Calculated properties

crystal, symmetry, case, functional, result
MoWSi4, -, "(100) film, approximately 8 Å in thickness, {001}-oriented with respect to the parent tetragonal axes", DFT (PBE), work function Φ 4.48 eV
orthorhombic Sn4SSe2Te, Pmmm, -, DFT-LDA, highest Γ-point phonon frequency of the simulation cell 168.3 1/cm